First-principles data

We ran DFT-r2SCAN on the (221) surface of Ni5GaAl2 (Cmmm) (no spin) and found that its E_vac − E_F is 4.90 eV.